Simulation summary

ordered W0.25Mo0.75 (space group R-3m) by r2SCAN meta-GGA => r.m.s. band velocity at the Fermi level 0.90 ×10⁶ m/s, ω_log 22 meV, ħω̄_2 24 meV, EPC constant λ × second moment of the phonon energy ⟨ω²⟩ 210 meV², phonon energy at 50% of the integrated e-ph coupling strength λ 23 meV, ħω_max 34 meV
PtSrGe3 (space group I4mm) by PBEsol + SOC => r.m.s. band velocity at the Fermi level 0.74 ×10⁶ m/s, ω_log 14 meV, ħω̄_2 17 meV, EPC constant λ × second moment of the phonon energy ⟨ω²⟩ 110 meV², phonon energy at 50% of the integrated e-ph coupling strength λ 14 meV, ħω_max 30 meV
Pd3Tl2S2 (space group R-3m) by r2SCAN meta-GGA => r.m.s. band velocity at the Fermi level 0.37 ×10⁶ m/s, ω_log 8.5 meV, ħω̄_2 15 meV, EPC constant λ × second moment of the phonon energy ⟨ω²⟩ 96 meV², phonon energy at 50% of the integrated e-ph coupling strength λ 8.1 meV, ħω_max 43 meV
Ru7Sc4Ge6 (space group Im-3m) by r2SCAN meta-GGA => r.m.s. band velocity at the Fermi level 0.23 ×10⁶ m/s, ω_log 17 meV, ħω̄_2 19 meV, EPC constant λ × second moment of the phonon energy ⟨ω²⟩ 130 meV², phonon energy at 50% of the integrated e-ph coupling strength λ 17 meV, ħω_max 37 meV
Ir7Mg4As6 (space group Im-3m) by PBEsol + SOC => r.m.s. band velocity at the Fermi level 0.36 ×10⁶ m/s, ω_log 13 meV, ħω̄_2 16 meV, EPC constant λ × second moment of the phonon energy ⟨ω²⟩ 95 meV², phonon energy at 50% of the integrated e-ph coupling strength λ 13 meV, ħω_max 37 meV
AgPt5P (space group P4/mmm) by PBEsol + SOC => r.m.s. band velocity at the Fermi level 0.37 ×10⁶ m/s, ω_log 11 meV, ħω̄_2 15 meV, EPC constant λ × second moment of the phonon energy ⟨ω²⟩ 110 meV², phonon energy at 50% of the integrated e-ph coupling strength λ 11 meV, ħω_max 42 meV
Zr6C3O2 (space group C2/m) by r2SCAN meta-GGA => r.m.s. band velocity at the Fermi level 0.49 ×10⁶ m/s, ω_log 32 meV, ħω̄_2 41 meV, EPC constant λ × second moment of the phonon energy ⟨ω²⟩ 590 meV², phonon energy at 50% of the integrated e-ph coupling strength λ 28 meV, ħω_max 77 meV
NiZr2As (space group P21/m) by r2SCAN meta-GGA => r.m.s. band velocity at the Fermi level 0.32 ×10⁶ m/s, ω_log 18 meV, ħω̄_2 19 meV, EPC constant λ × second moment of the phonon energy ⟨ω²⟩ 130 meV², phonon energy at 50% of the integrated e-ph coupling strength λ 18 meV, ħω_max 32 meV
hexagonal AlPdTb by r2SCAN meta-GGA => r.m.s. band velocity at the Fermi level 0.42 ×10⁶ m/s, ω_log 12 meV, ħω̄_2 16 meV, EPC constant λ × second moment of the phonon energy ⟨ω²⟩ 120 meV², phonon energy at 50% of the integrated e-ph coupling strength λ 12 meV, ħω_max 38 meV
NiTiP (space group Pnma) by r2SCAN meta-GGA => r.m.s. band velocity at the Fermi level 0.19 ×10⁶ m/s, ω_log 24 meV, ħω̄_2 28 meV, EPC constant λ × second moment of the phonon energy ⟨ω²⟩ 290 meV², phonon energy at 50% of the integrated e-ph coupling strength λ 22 meV, ħω_max 51 meV
Nb3Te2 (space group I4/mmm) by PBEsol + SOC => r.m.s. band velocity at the Fermi level 0.53 ×10⁶ m/s, ω_log 15 meV, ħω̄_2 18 meV, EPC constant λ × second moment of the phonon energy ⟨ω²⟩ 140 meV², phonon energy at 50% of the integrated e-ph coupling strength λ 18 meV, ħω_max 33 meV
CdCoTb4 (space group F-43m) by r2SCAN meta-GGA => r.m.s. band velocity at the Fermi level 0.23 ×10⁶ m/s, ω_log 8.8 meV, ħω̄_2 10 meV, EPC constant λ × second moment of the phonon energy ⟨ω²⟩ 55 meV², phonon energy at 50% of the integrated e-ph coupling strength λ 8.7 meV, ħω_max 22 meV
AlNiLu (space group P-62m) by r2SCAN meta-GGA => r.m.s. band velocity at the Fermi level 0.46 ×10⁶ m/s, ω_log 14 meV, ħω̄_2 19 meV, EPC constant λ × second moment of the phonon energy ⟨ω²⟩ 140 meV², phonon energy at 50% of the integrated e-ph coupling strength λ 13 meV, ħω_max 40 meV
Rh2RuLa4 (space group C2/m) by r2SCAN meta-GGA => r.m.s. band velocity at the Fermi level 0.39 ×10⁶ m/s, ω_log 8.5 meV, ħω̄_2 9.9 meV, EPC constant λ × second moment of the phonon energy ⟨ω²⟩ 39 meV², phonon energy at 50% of the integrated e-ph coupling strength λ 8.7 meV, ħω_max 20 meV
DyPt2Si (space group Pnma) by r2SCAN meta-GGA => r.m.s. band velocity at the Fermi level 0.37 ×10⁶ m/s, ω_log 11 meV, ħω̄_2 18 meV, EPC constant λ × second moment of the phonon energy ⟨ω²⟩ 150 meV², phonon energy at 50% of the integrated e-ph coupling strength λ 9.7 meV, ħω_max 45 meV
Hf2PSe2 (space group R-3m) by PBEsol + SOC => r.m.s. band velocity at the Fermi level 0.69 ×10⁶ m/s, ω_log 14 meV, ħω̄_2 19 meV, EPC constant λ × second moment of the phonon energy ⟨ω²⟩ 140 meV², phonon energy at 50% of the integrated e-ph coupling strength λ 11 meV, ħω_max 47 meV